Formula, Space group, Case, Theory, Result
ZrIn2Ga, "I4/mmm, no. 139", at 0.5 gigapascals, r2SCAN-L, "near-Fermi-level density of states (DOS, window half-width ≈ 0.2 eV) 0.301 states/eV per atom; average vF 7.316 10⁵ m/s"
NiCo3, Pmmm, -, BLYP, "near-Fermi-level density of states (DOS, window half-width ≈ 0.2 eV) 1.162 states/eV per atom; average vF 2.755 10⁵ m/s; spin polarization near EF -75.79 %; maximum local spin moment 1.629 μ_B"